intermetallic La2PdPb6 (Fm-3m) | DFT (r2SCAN) | volume: 29.6 Å³/atom